DFT results

We ran BEEF-vdW on Ba2ZnAg3Sn4 (space group P-4m2) and found that its D(E) averaged from about 0.2 eV below to about 0.2 eV above E_F is 0.467 states/eV per atom.
When Hf₂VW₃ (space group P4/mmm) (at the lattice parameters of Ta₂VW₃) is calculated with DFT (PBEsol), the D(E) averaged from about 0.2 eV below to about 0.2 eV above E_F is 1.251 states/eV per atom.
We ran DFT (PBEsol) on Hf₃RhFe₂Al₃ (space group P6̄2m) and found that its D(E) averaged from about 0.2 eV below to about 0.2 eV above E_F is 0.778 states/eV per atom, its modulus of rigidity (Hill average) is 57.07 GPa, its VRH Young's modulus is 153.3 GPa, its C11 is 234.2 GPa, its C12 is 114.8 GPa and its C13 is 147.0 GPa.
When YbPt (space group Pm3̄m) (-1.2% isotropic strain within the (111) plane) is calculated with DFT (r2SCAN) (remark: doubtful: the average over energy may be far from the value at the Fermi level itself, and can even change the other way), the D(E) averaged from about 0.2 eV below to about 0.2 eV above E_F is 9.075 states/eV per atom.
We ran HSE12s on AuAg₂Sn₄ (space group C2/m) (-1.5% isotropic strain within the (001) plane) and found that its D(E) averaged from about 0.2 eV below to about 0.2 eV above E_F is 0.330 states/eV per atom.
When AuAg₂In₂ (space group I4mm) is calculated with optB88-vdW (remark: doubtful: the k-mesh, or the interpolation on it, may be too coarse), the D(E) averaged from about 0.2 eV below to about 0.2 eV above E_F is 0.260 states/eV per atom.
We ran hybrid DFT (HSE06) on Pb₂CSn (space group Ama2) and found that its D(E) averaged from about 0.2 eV below to about 0.2 eV above E_F is 0.256 states/eV per atom.
We ran rMS-RPBEl on MnRh₂In (space group P4/mmm) (+2% (001) biaxial strain, out-of-plane dimension fixed) and found that its D(E) averaged from about 0.2 eV below to about 0.2 eV above E_F is 0.559 states/eV per atom, its average Fermi velocity is 3.344 10⁵ m/s, its near-E_F spin polarization is 53.83 % and its maximum local spin moment is 3.980 μ_B.
We ran DFT (r2SCAN) on C49 ZrSi₂ (uniaxial strain ε = +0.75% along [100]) (remark: doubtful: the k-mesh, or the interpolation on it, may be too coarse) and found that its D(E) averaged from about 0.2 eV below to about 0.2 eV above E_F is 0.240 states/eV per atom.
We ran LAK on HfIr₅Al₄ (space group P4/mmm) and found that its D(E) averaged from about 0.2 eV below to about 0.2 eV above E_F is 0.172 states/eV per atom.
We ran DFT (LDA) on Pd2Cu2Ag3 (space group Cm) (+3% biaxial strain in the (010) plane) and found that its D(E) averaged from about 0.2 eV below to about 0.2 eV above E_F is 0.305 states/eV per atom.
When AuAl (space group P213) is calculated with WC, the D(E) averaged from about 0.2 eV below to about 0.2 eV above E_F is 0.191 states/eV per atom.
When YHfIr₂ (space group P4/mmm) is calculated with hybrid DFT (HSE06), the D(E) averaged from about 0.2 eV below to about 0.2 eV above E_F is 0.389 states/eV per atom and the average Fermi velocity is 5.779 10⁵ m/s.
We ran PBEsol+SOC on MnCo₃Pt₂Ni₂ (space group P4̄m2) and found that its D(E) averaged from about 0.2 eV below to about 0.2 eV above E_F is 1.095 states/eV per atom, its maximum local spin moment is 3.236 μ_B and its maximum absolute m_orb over all atomic sites is 0.075 μ_B.
We ran r2SCAN+D3(BJ)-ATM on Mg₂La₂Sb₂P (space group I4/mmm) and found that its D(E) averaged from about 0.2 eV below to about 0.2 eV above E_F is 0.341 states/eV per atom.
We ran SG4 on Al2B3As3Sb2 (space group Imm2) and found that its D(E) averaged from about 0.2 eV below to about 0.2 eV above E_F is 0.123 states/eV per atom.